First-principles data

Crystal & Space group & System & Method & Remark & Result \\
\hline
Ba2La2NaAgS6 & Amm2 & - & DFT (r2SCAN) & doubtful: the cell and its end members may not have kept one structure & mixing enthalpy with respect to Cmcm BaLaAgS$_{3}$ and Cmcm BaLaNaS$_{3}$ -0.090 meV per atom \\
lanthanum scandium silicide (LaScSi) & #139 & - & PET-OMAD-S (machine-learned potential) & - & lowest q = 0 optical phonon frequency ν$_{opt}$ (minus sign if imaginary) 91.70 1/cm \\
Al5As4Sb & I-4m2 & - & GFN1-xTB (tight binding) & - & lowest q = 0 optical phonon frequency ν$_{opt}$ (minus sign if imaginary) -35.22 1/cm \\
intermetallic SrZn$_{5}$ & #191 & - & DFT (r2SCAN) & - & lowest q = 0 optical phonon frequency ν$_{opt}$ (minus sign if imaginary) 57.48 1/cm \\
Pd2AgZn & Fm-3m & at 4 GPa & DFT (r2SCAN) & - & average DOS within approximately ±0.2 eV of the Fermi level 0.177 states/eV per atom; Fermi-surface average of v$_{F}$ 10.02 10⁵ m/s \\
O4 Pt1 Te1 & #82 & - & MACE-MPA-0 (machine-learned potential) & - & lowest q = 0 optical phonon frequency ν$_{opt}$ (minus sign if imaginary) 114.7 1/cm \\
cesium strontium indium chloride (CsSrInCl$_{6}$) & #149 & - & optB88-vdW & - & V/N 36.2 A^3/atom \\
As4 S8 Si1 & #216 & 0.5 GPa & DD-PBE0 & - & calculated band-gap energy 1.46 eV \\